First-principles data

Task: estimate the r2SCAN+rVV10 result for scandium gallium iodide (Sc7GaI12) (space group #148).
Answer: Bader volume averaged over Sc sites 12.7 Å^3, Bader volume averaged over Ga sites 32.5 Å^3 and Bader volume averaged over I sites 43.6 Å^3